DFT-r2SCAN predicts that CaLa2Zn in Immm has a formation enthalpy of -0.11 eV per atom.
DFT (LDA) predicts that La2Al2Pb3Ge in P3m1 has a formation enthalpy of -0.31 eV per atom.
MACE-MPA-0 (machine-learned potential) predicts that In4SnTe5 in I4/mmm has a formation enthalpy of -0.31 eV per atom.
DFT (LDA) predicts that FeAsTe in P21/c (remark: doubtful: it includes the strain energy of another functional's geometry) has a formation enthalpy of -0.27 eV per atom.
AM05 gives ordered Cd0.6Zn0.4S0.6Te0.4 in Cm (remark: doubtful: it includes the strain energy of another functional's geometry) a formation enthalpy of -0.46 eV per atom.
r2SCAN+SOC predicts that Pt2Sn3 in R-3c (remark: doubtful: it includes the strain energy of another functional's geometry) has a formation enthalpy of -0.44 eV per atom.
r2SCAN+SOC gives BaPdP in P63/mmc a formation enthalpy of -1.08 eV per atom.
PET-OMat-S (machine-learned potential) gives Ca6Pt5Ag in Cmmm a formation enthalpy of -0.79 eV per atom.